At the r2SCAN+rVV10 level, the reaction H* + H* → H2(g) (recombinative desorption) at neighbouring atoms of two dimers in one row (Si-H and Si-H) on H-covered Si(001)-2×1, strained by −3.0% in its plane (2.22 nm² cell) (remark: this method missed its lab check on barriers) shows an activation barrier of 2.34 eV, a reverse barrier (from the adsorbed products) of 0.03 eV and an overall barrier (largest rise from any state to a later one, desorption included) of 2.35 eV.
At the rev-vdW-DF2//r2SCAN+rVV10 level, the reaction O-H* + MoOCl4 → O-MoOCl3* + HCl (first ligand exchange) on hydroxylated α-Al2O3(0001) surface (15.3 bridging OH nm⁻²) (surface cell area 1.37 nm²) (remark: r2SCAN+rVV10 missed its lab check on barriers; a lower path may exist) shows an activation barrier (from an intermediate) of 0.47 eV, a transition-state energy (relative to the separated reactants) of -0.36 eV, a reverse barrier (from an intermediate) of 0.70 eV and an overall barrier (largest rise from any state to a later one, desorption included) of 0.85 eV.